Calculated properties

MeOH adsorbed on bare Ti(0001), coverage 0.84 per nm², intact by r2SCAN+rVV10 (remark: the slab's magnetism is unchecked; the slab's magnetism is probably much exaggerated; at best metastable, as a reacted form is lower in r2SCAN+rVV10) → work function change on adsorption -0.74 eV, magnitude of the adsorbate's Hirshfeld spin moment 0.27 μB